Simulation summary

DFT-r2SCAN run on S substituting for Si at the Σ3 (111)[1-10] symmetric tilt boundary in fluorite NiSi2, substituted for Si where the boundary is most open, one solute atom per 0.88 nm² of grain boundary (remark: not checked against measurements) finished: E_seg vs. substitutional solute in bulk NiSi2 (E_seg < 0: segregation favored) = -1.68 eV